Formula & Symmetry & Case & Functional & Remark & Result \\
\hline
hydroxylated ($\bar{1}$11) face of monoclinic-phase HfO$_2$ bearing 2.3 terminal and 2.3 bridging OH groups per square nanometer & - & Hf atom (bonded to 12 C) of intact adsorbed HfCp2Me2, coverage 0.76 per nm² & r2SCAN ΔSCF on r2SCAN+rVV10 geometries & its lab check passed, but had no case like this; less sure for a transition metal in a compound & Hf 4f7/2 core-level shift with respect to the substrate line -0.32 eV; Hf 4f7/2 XPS shift due to initial-state effects, measured from the substrate's own peak -0.16 eV; final-state component of the Hf 4f7/2 CLS (referenced to the substrate line) -0.16 eV \\
ferroelectric Pca2_1 Hf$_{0.5}$Zr$_{0.5}$O$_2$(001) film sandwiched between N-terminated ZrN(111) electrodes under short-circuit conditions & - & 8 cation planes thick, ordered alloy, rock-salt ZrN strained to fit the film, abrupt single-domain model, polarization counted from cubic fluorite & PBEsol on r2SCAN+rVV10 geometries & not checked against measurements; the electrode is strained by up to 6.7%; an electrode reconstructed & out-of-plane electric field E$_{film}$ (negative if opposed to the polarization P) 2.6 MV/cm \\
β-Si3N4(0001) with 6.0 NH2 and 6.0 NH per nm² & - & band of the symmetric N-H stretch of weakly hydrogen-bonded NH2 bonded to Si (2 modes per cell) at the reacting site after the step N-H* + HfI4 → N-HfI3* + HI, 1.5 nm² cell & DFT (PBEsol) & the product may have lower forms & average length of the stretching bonds 1.027 Å \\
amorphous InGaZnO4 with 6.9 OH per nm² & - & band of the Hf-O stretch of O bonded to Hf and two Zn (mixed with the symmetric Zn-O stretch of O bonded to Hf and two Zn; one mode per cell) at the reacting site after the step O-H* + O-HfCl3* → (O)2HfCl2* + HCl (earlier: HfCl4 binds at O-H and loses Cl as HCl), 1.2 nm² cell & r2SCAN+rVV10 & such values missed their lab check in r2SCAN+rVV10; one small patch, and a learned potential made the glass; the product may have lower forms & harmonic frequency 706 cm⁻¹; harmonic frequency of the deuterated isotopologue (D replacing H) 709 cm⁻¹ \\
Ge–O scission by HF(aq) + H$_3$O⁺(aq) in the Ge(OH)F$_2$-OSiH$_3$ cluster representing the oxide of SiGe & - & 3 further explicit waters, etchant at 1 mol/L, its parts already together, associative path & ωB97M-V/SMD//B3LYP-D4 & this method missed its lab check; the change with temperature is unreliable & Δ‡G at 80 °C (greatest increase from the reactants or any preceding local minimum) 42.3 kJ/mol; lg(k/s⁻¹) per bond from Eyring theory at 80 °C and c(preassociated etchant) = 1 mol/L 6.6 \\
amorphous oxide of In and Zn in the atomic ratio 2:1 & - & Zn atom (bonded to 3 O; to 4 O without the defect; 2.74 Å from the defect) at interstitial H (charge -1; as a hydroxyl; nearest metals Zn at 2.4 Å, Zn at 2.7 Å, Zn at 2.7 Å, In at 2.8 Å and In at 2.9 Å) & DFT (r2SCAN) & such values missed their lab check; a learned potential made the glass; it may ionize in a larger cell; metals trap two of the electrons, and in HSE06 such forms are almost never as stable as charge +1; includes a lasting rearrangement of the glass & C_Q(⁶⁷Zn) 11.7 MHz; EFG asymmetry parameter η 0.81 \\
a free-standing (-111) film of 6 cation layers cut from monoclinic (P21/c) Hf0.5Zr0.5O2 & - & Hf and Zr in alternate planes, bare, doped with 1 Ba for Hf and 1 O vacancy per 44 Å² cell, dopants in the second cation layer & r2SCAN+rVV10 & not checked against measurements; the k-mesh can miss a band edge & ionisation energy I for the face near the dopant sites 6.20 eV; ionization energy (IE) on the side opposite the dopants 6.83 eV; EA (surface nearest the dopants) 2.46 eV; electron affinity E$_{ea}$ of the film face away from the dopants 3.09 eV; calculated bandgap (counting any surface states) 3.74 eV \\
gaseous Pt(vtms)(CO)2 & - & name: dicarbonyl(vinyltrimethylsilane)platinum & G0W0@ωB97X-D3(BJ)//ωB97X-D3(BJ) & not checked against measurements & E$_B$ of occupied level 19 (numbered from the HOMO, degenerate levels grouped) 19.2 eV; E$_B$ of occupied level 20 (numbered from the HOMO, degenerate levels grouped) 21.9 eV; E$_B$ of occupied level 21 (numbered from the HOMO, degenerate levels grouped) 22.8 eV; E$_B$ of occupied level 22 (numbered from the HOMO, degenerate levels grouped) 23.9 eV; E$_B$ of occupied level 23 (numbered from the HOMO, degenerate levels grouped) 35.0 eV \\
HCl(ads) → Cl(ads) + H(ads) on Mo(321) with 7.2 Cl atoms per nm² preadsorbed & - & 1.11 nm² cell & rev-vdW-DF2 & not checked against measurements & reaction energy for separately adsorbed reactants and products -2.06 eV \\
amorphous oxide of Ga and Zn in the atomic ratio 2:1 & - & O atom (bonded to 2 Ga and 1 Zn; 2.88 Å from the defect) at an O vacancy holding one H (charge +1; as H on metal; the missing O was bonded to 2 Ga and 1 Zn; nearest metals Ga at 1.7 Å, Zn at 2.0 Å, Ga at 2.5 Å, Zn at 2.9 Å and Ga at 3.1 Å) & DFT (r2SCAN) & such values missed their lab check; a learned potential made the glass; includes a lasting rearrangement of the glass & ¹⁷O quadrupolar coupling constant C_Q 6.00 MHz; EFG asymmetry parameter η 0.13 \\
0.25 ML O(hcp)/Ru(0001)-(2×2) & - & surface Ru atom (bonded to O and 9 Ru, and to Cl of the adsorbate; 1.1 Å below the adsorbate-free surface's top heavy atom; one of 4 alike) beside reacted SiMeCl3 (split into CH3ClSi (on O and Ru) and 2 × Cl (on Ru)), coverage 0.99 per nm² & PBEsol ΔSCF on r2SCAN+rVV10 geometries & its lab check passed, but had no case like this; other products may be lower & Ru 3d5/2 core-level binding energy relative to E$_F$ (calibrated against one experimental peak) 280.10 eV; Ru 3d5/2 core-level shift with respect to the substrate line 0.11 eV \\
Hf$_{0.5}$Zr$_{0.5}$O$_2$ (polar orthorhombic Pca2₁) doped with Ba on 3.12% of the cation sublattice and charge-balanced by vacancies on 1.56% of O sites & - & (111) film at -1% biaxial strain, one quasi-random Zr16Hf15BaO63 cell, uniform polarization reversal with oxygen crossing the cation planes, through Pbcm & r2SCAN+rVV10 & this method missed its lab check; real films switch at far lower fields & intrinsic E$_c$ from the steepest slope of the path (forward) 16.8 MV/cm; E$_c$,int from the path's maximum slope, backward direction 16.0 MV/cm \\
Si on Hf's site near the interface of amorphous HfO2 on amorphous SiO2 & - & 0.3 Å into the amorphous HfO2 from interface 2, at a site bonded to 7 O & hybrid DFT (HSE06) & one site in one model; a metastable level; the glass itself may hold the carrier; not converged with the cell's size; this method missed its lab check & ε(0/-1) − E$_{VBM}$, a-SiO$_2$ 5.79 eV; energy from the 0/-1 transition level up to the amorphous SiO$_2$ CBM 1.69 eV; ε(-1/-2) − E$_{VBM}$, a-HfO$_2$ 4.60 eV; energy from the -1/-2 transition level up to the amorphous HfO$_2$ CBM 0.95 eV; ε(-1/-2) − E$_{VBM}$, a-SiO$_2$ 5.07 eV; energy from the -1/-2 transition level up to the amorphous SiO$_2$ CBM 2.40 eV \\
diamond-cubic germanium & Fd$\bar{3}$m, No. 227 & (S$_\text{Ge}$ + Sn$_\text{Ge}$) complex, in its lowest form at each charge & DFT (r2SCAN) & - & relaxation volume ΔV$_{rel}$ of the +2 charge state, Fermi energy at the valence band edge 15.0 Å^3; relaxation volume for q = +2, E$_F$ at the CBM 29.9 Å^3; change in formation energy per unit tensile biaxial strain in the (001) plane for charge state +2 with the Fermi level at the valence band maximum -88 meV/%; strain derivative of the defect formation energy for uniaxial stress along [110] (tensile strain positive), charge state +2, E$_F$ at the VBM, minimum over defect orientations -47 meV/%; max ∂E$_{form}$/∂ε for [110] uniaxial stress, tension positive, maximum taken over orientations, charge state q = +2, ε$_F$ = VBM -39 meV/% \\
amorphous Ga-Zn oxide (Ga:Zn = 1:1) & - & O atom (bonded to 1 Ga and 2 Zn; to 2 Ga and 2 Zn without the defect; 3.27 Å from the defect) at an O vacancy holding one H (charge +1; as H on metal; the missing O was bonded to 1 Ga and 2 Zn; nearest metals Ga at 1.7 Å, Zn at 2.0 Å, Zn at 2.2 Å, Zn at 2.9 Å and Zn at 3.8 Å) & DFT (r2SCAN) & not checked against measurements; a learned potential made the glass; without the cell's charged background, about 0.2 eV higher per unit of positive charge; with the core hole its sign may differ & O 1s binding energy shift in the initial-state approximation, relative to the O mean in the pristine film 0.09 eV; initial-state oxygen 1s core-electron binding energy minus that of the same atom without the defect 0.23 eV \\
bare Pt(111) slab & - & C atom (in C2H5; bonded to 2 H and C, and to Pt of the surface; one of 2 alike) of reacted AlEt3 (split into C2H5Al (on Pt) and 2 × C2H5 (on Pt)), coverage 0.94 per nm² & r2SCAN ΔSCF on r2SCAN+rVV10 geometries & its lab check passed, but had no case like this; other products may be lower & C 1s core-level binding energy relative to E$_F$ (calibrated against one experimental peak) 283.25 eV \\
first transition state in the aqueous cleavage of the Si-O bond of SiF3-OGa(OH)2(H2O) (a cluster model of a silicate of Ga) by water (helped by H3PO4) & - & 3 further explicit waters, etchant at 1 mol/L, associative path; at this point: Si-O forms & ωB97M-V/SMD//B3LYP-D4 & - & Wiberg bond index (WBI) for the Si-O bond to the departing group 0.83; IAO net charge q(Si) of the central atom 2.05 e; IAO-derived partial atomic charge on the O being displaced -1.01 e; bond order (Wiberg) of the nascent Si–O bond 0.22 \\
Y-O bond-breaking reaction in aqueous etching of Y silicate by the F⁻ ion (cluster model Y(OH)$_2$(H$_2$O)-OSi(OH)$_3$) & - & 3 further explicit waters, etchant at 1 mol/L, an alternative to the lowest path found, a path on which the metal first binds the new group & ωB97M-V/C-PCM//B3LYP-D4 & this method missed its lab check; the vibrations don't confirm a saddle; the metal has fewer neighbors than in many solids, so may react far more easily than its film; the metal may hold too few waters; ωB97M-V's barriers on metals are below measured ones; forms with a further bridge, which can be much lower, were left out & Δ‡G at 25 °C (greatest increase from the reactants or any preceding local minimum) 36.6 kJ/mol \\
adsorbate-free Ag(111) surface & - & ordered monolayer of the sulfonic acid C10H5F17O3S (R-SO3H → RSO3* + ½ H2, R = 1H,1H,2H,2H-perfluorodecyl), 2.32 molecules per nm², 1 per cell & rev-vdW-DF2 & not checked against measurements & grafting energy per molecule from the vapour onto the ungrafted surface (favourable when negative) -1.37 eV; monolayer formation energy per unit area from the uncoated surface and the gas (negative if favourable) -3.2 eV/nm²; bare-substrate work function 4.78 eV \\
Nb_5 cluster on the clean wurtzite ZnO(10$\bar{1}$0) surface & - & unreacted with the surface & DFT (PBEsol) & the same calculation in r2SCAN+rVV10 missed its lab check; a larger cell may hold a lower, longer shape; rests on an intact structure that is metastable against reacting with the surface; the flat form isn't level & energy change on going from the flat-lying to the heaped or upright form -0.56 eV \\
hydroxylated α-Al$_2$O$_3$(0001) surface bearing 15.3 bridging OH per nm² & - & reaction O-H* + Al(iBu)3 → O-Al(iBu)2* + isobutane (first ligand exchange), 1.37 nm² cell & RPBE//r2SCAN+rVV10 & r2SCAN+rVV10 missed its lab check on barriers & E(TS) − E(adsorbed reactants) 0.96 eV; ΔE‡ relative to separated reactants 1.55 eV; E(TS) − E(adsorbed products) 2.77 eV; overall energy barrier including desorption (largest rise from any state to a subsequent one) 1.55 eV \\
clean Si(001)-2×1 & - & band of the twist of SiH2 bonded to two Ge (one mode per cell) at the reacting site after the step SiH2(g) → SiH2* (at neighbouring atoms of two dimers in one row (bare Ge and bare Ge)), 2.4 nm² cell & rev-vdW-DF2 & not checked against measurements; the product may have lower forms & IR intensity per cell from the dynamic dipole normal to the surface 0.1 km/mol \\
GaAs & F-43m & O on As's site at the As core of the perfect 60° dislocation, Burgers vector 1/2⟨110⟩, line along ⟨110⟩, glide plane (111), core structure: glide set, with a 5/7 ring and a single period, one defect per 16.0 Å of line & DFT (r2SCAN) & - & d$_{NN}$(O) at the dislocation core, q = +1 1.93 Å; Löwdin charge on O at the dislocation core in charge state +1 -0.68 e; distance of the lowest-energy site from the dislocation core centre, charge state +1 2.2 Å; ΔV/V (Voronoi) of its most favorable site in the clean core (q = +1) -3.2 % \\
bixbyite In2O3 & Ia-3 & interstitial N, net spin 1 μB at charge +2 and 2 μB at charge +1 & hybrid DFT (HSE06) & one vibration describes it poorly; the host also self-traps holes; from an extrapolated curve; such barriers missed their lab check, and real ones can be far lower & classical hole trapping barrier from configuration-coordinate potential energy curves, defect charge +1 before capture 0.21 eV; nonradiative hole capture barrier in the Marcus approximation, charge state +1 before capture 0.06 eV \\
glassy ZnSnO$_3$ & - & reaction Zn-O + H2 → Zn-H + H-O of one molecule with one Zn-O bond, at one 2.07 Å bond picked as typical, with the attacked Zn bonded to 4 O, and the leaving O to 3 Zn and 1 Sn at angles of 80°, 109° and 125° to the bond, before the molecule comes & r2SCAN+rVV10 & a learned potential made the glass & attacked-Zn Bader charge 1.28 e; Bader charge on the leaving O atom -1.27 e \\
Si$_2$N$_2$O-covered Si(001) & - & N atom (bonded to 3 Si at 1.74 to 1.80 Å; 1.5 Å from the defect's centre; 4.6 Å into the amorphous Si2N2O from the interface) at an N vacancy (charge +1; 4.6 Å into the amorphous Si2N2O from the interface) in a stack & r2SCAN ΔSCF on HSE06 geometries & atoms' shifts narrowly missed their lab check; one small model of the interface & E$_B$ − ⟨E$_B$⟩ for N 1s (average taken inside the amorphous Si$_2$N$_2$O without the defect) 0.57 eV \\
Al2O3 on Al0.25Ga0.75N(0001) & - & N atom (bonded to 1 Al at 1.89 Å and 3 Ga at 1.95 to 1.97 Å; 3.9 Å from the defect's centre; 6.1 Å into the Al0.25Ga0.75N from the interface at the N face (000-1) of Al0.25Ga0.75N) at interstitial H (charge -1; 4.8 Å into the Al0.25Ga0.75N from the interface at the N face (000-1) of Al0.25Ga0.75N) in a stack & HSE06 ΔSCF & atoms' shifts narrowly missed their lab check; one small model of the interface; the glass has partly ordered & N 1s core-level shift relative to the same atom in the defect-free structure -0.31 eV \\
amorphous oxide of Ga and Zn in the atomic ratio 1:2 & - & O atom (bonded to 2 Ga and 2 Zn; 3.64 Å from the defect) at an O vacancy (charge 0; the missing O was bonded to 1 Ga and 3 Zn; nearest metals Ga at 1.4 Å, Zn at 1.6 Å, Zn at 2.2 Å, Zn at 2.3 Å and Zn at 3.2 Å) & HSE06 on r2SCAN geometries & such values missed their lab check; a learned potential made the glass & ¹⁷O quadrupolar coupling constant C_Q 1.92 MHz \\
InAl$_3$As$_4$ & P$\bar{4}$3m, No. 215 & point defect Cu$_\text{In}$, an ordered alloy & r2SCAN with HSE06 band edges & a charge may not be stable; this method missed its lab check & max. stable charge state q 1 e \\
the aqueous cleavage of the Si-N bond of Si(OH)3-NHSi(NH2)3 (a cluster model of silicon nitride) by OH⁻ & - & 3 further explicit waters, etchant at 1 mol/L, associative path & ωB97M-V/SMD//B3LYP-D4 & this method missed its lab check & free energy of the product complex with respect to the isolated reactants at 25 °C -39.5 kJ/mol \\
the aqueous cleavage of the Hf-O bond of Hf(OH)3-OZr(OH)3 (a cluster model of doped or mixed HfO2) by H2O2 (keeping its O-O bond) & - & 3 further explicit waters, etchant at 1 mol/L, a path on which the metal first binds the new group & LC-ωPBE-D3(BJ)/SMD//B3LYP-D4 & this method missed its lab check; in ωB97M-V/SMD it lies below a neighboring minimum, so is no barrier from that side; includes the metal's uptake of water; the metal may hold too few waters; forms with a further bridge, which can be much lower, were left out & ΔG(TS3, H transfer) vs. separated reactants at 25 °C -109.1 kJ/mol \\
ferroelectric LiNbO3 & R3c & Ba on Nb's site, with the pure elements as reservoirs & rev-vdW-DF2 with HSE06 band edges & not converged with the cell's size; not checked against measurements & defect formation energy E^f for a mid-gap Fermi level 6.13 eV; preferred defect charge q with the electron chemical potential at mid-gap -3 e \\